[r²SCAN] intermetallic Sc6RuPd5 (No. 65): wavelength (dip in reflectance) = 400 nm, reflectance (dip in reflectance) = 29 %
[r²SCAN] intermetallic Ti2Pt9Zn (No. 123): wavelength (dip in reflectance) = 720 nm, reflectance (dip in reflectance) = 59 %
[r²SCAN] intermetallic Yb2Au (No. 62): wavelength (dip in reflectance) = 720 nm, reflectance (dip in reflectance) = 55 %
[r2SCAN+rVV10] La2YBi3 (Immm): wavelength (dip in reflectance) = 670 nm, reflectance (dip in reflectance) = 38 %
[r²SCAN] Mo2N (I41/amd): wavelength (dip in reflectance) = 650 nm, reflectance (dip in reflectance) = 53 %
[r²SCAN] intermetallic LaRu (No. 194): wavelength (dip in reflectance) = 420 nm, reflectance (dip in reflectance) = 52 %
[r2SCAN+rVV10] Bi2Nb3Se6 (bismuth niobium selenide) (No. 193): wavelength (dip in reflectance) = 600 nm, reflectance (dip in reflectance) = 38 %
[r²SCAN] Sc2RuZn3 (P63/mmc): wavelength (dip in reflectance) = 740 nm, reflectance (dip in reflectance) = 54 %